Task: estimate the DFT (r2SCAN) result for cubic Sn8Pd9CoHf8 (F-43m, No. 216) (remark: the magnetic order is undecided).
Answer: magnetic moment 0.00 μB/atom

Q: What does DFT (r2SCAN) give for monoclinic MoTaO (C2, No. 5)?
A: The formation energy is -1.48 eV/atom.

Task: estimate the DFT (r2SCAN) result for BaCu3NbO5 (C2/m).
Answer: magnetic moment 0.00 μB/atom

Q: What does DFT (r2SCAN) give for GaV2N MAX phase?
A: The formation energy is -0.86 eV/atom.

Task: estimate the r2SCAN+U result for monoclinic RuScFeO5 (Cc, No. 9).
Answer: largest atomic moment 3.85 μB, magnetisation 0.00 T and lead of parallel spins over the best other order -109 meV per magnetic atom

Q: What does DFT (r2SCAN) give for LaMnNi2 (P63/mmc)?
A: The magnetic moment is 0.00 μB/atom.

Q: What does DFT (r2SCAN) give for hexagonal HfRhAg2O5 (P6_3mc, No. 186) (remark: the magnetic order is undecided)?
A: The largest atomic moment is 0.44 μB, the magnetisation is 0.11 T, the size of the spin polarisation at Fermi level is 90 % and the lead of parallel spins over the best other order is 0.0 meV per magnetic atom.

Q: What does DFT (r2SCAN) give for trigonal TiGa2O2 (P-3m1, No. 164)?
A: The density is 4.39 g/cm³, the energy above competing phases is 237 meV/atom, the cohesive energy is 4.97 eV/atom and the states at Fermi level is 0.42 per eV per atom.

Q: What does r2SCAN+rVV10 give for tetragonal InCdMgCuSe4(102) (I-4, No. 82)?
A: The surface energy is 0.56 J/m2.

Task: estimate the DFT (r2SCAN) result for tetragonal SrNaAs (P4/nmm, No. 129).
Answer: bulk modulus 36 GPa

Task: estimate the DFT (r2SCAN) result for monoclinic RuLu2O5 (P2_1/c, No. 14).
Answer: formation energy -2.77 eV/atom

Task: estimate the DFT (r2SCAN) result for tetragonal GaMn4CrV2 (I4/mmm, No. 139).
Answer: bulk modulus 101 GPa

Q: What does DFT (r2SCAN) give for orthorhombic ScPdZnF7 (C222_1, No. 20)?
A: The density is 4.47 g/cm³, the energy above competing phases is 36 meV/atom and the cohesive energy is 4.44 eV/atom.

Q: What does DFT (r2SCAN) give for tetragonal ordered Ta0.5Nb0.5Os3C (P4/mmm, No. 123)?
A: The formation energy is 0.18 eV/atom.

Q: What does DFT (r2SCAN) give for tetragonal AlGa4Fe2 (P4/mbm, No. 127)?
A: The magnetic moment is 0.00 μB/atom.

Q: What does r2SCAN+rVV10 give for orthorhombic AgLuCaTe3 (Pnma, No. 62)?
A: The bulk modulus is 44 GPa.